Computed values

rev-vdW-DF2 gives the reaction NH2* → NH* + H* on Al/Sc-terminated Al3Sc(111) (remark: this method missed its lab check) an activation energy from the adsorbed reactant of 0.96 eV. RPBE predicts that a Ga dangling bond (backed by two As and one O) near the interface of Al2O3 on Ga-terminated GaAs(001) (0.8 Å into the GaAs from interface 1, the upper cation-terminated (001) face of GaAs against Al2O3, total charge 0, reaction: Ga-H + HF → Ga-F + H2) (remark: one path at one site in one model; the products have a lower arrangement; not checked against measurements) has a reverse activation energy of 1.25 eV.